GaAlN2 (P3m1) | HSE06 | net magnetic moment μ: 0.00 μB per atom
Cu3NbTe2Se2 (Cmm2, #35) | perturbation theory (r2SCAN) | electronic dielectric constant supplied to AMSET: 8.0